When YBaHO2 [Imma, #74] is calculated with r²SCAN, the cell volume per atom is 16.5 Å^3/atom.
We ran r2SCAN+rVV10 on Sc4SbTe3 [I4/mmm, #139] and found that its calculated E_gap is 0.00 eV.
We ran r²SCAN on the (010) surface of Fe2Ga5N7 [Imm2] and found that its IP is 5.51 eV.
We ran r2SCAN+rVV10 on Mg3Sc3Na2B10 [P3m1, #156] and found that its weighted surface energy of the Wulff shape is 0.98 J/m², its proportion of the equilibrium particle surface occupied by the dominant facet type is 63 %, its flatness of the Wulff construction is 4.01, its elongation of the equilibrium crystal habit is 1, its sphericity Ψ of the equilibrium particle shape is 0.69 and its formation energy of a 5-nanometer particle is -0.356 eV atom⁻¹.